VRuCoIn (space group P4mm, tetragonal) by mBEEF -> average volume per atom 14.3 Å^3/atom